Computed values

crystal; symmetry; method; formation energy [eV per atom]
ordered LaZn2Ge0.5Si1.5; P-4m2; r2SCAN; -0.5
GaCo4Y; P6/mmm; r2SCAN; -0.2
YSc2Ga6; P6/mmm; r2SCAN; -0.6
GaMg2Ge; P2_1/m; r2SCAN; -0.2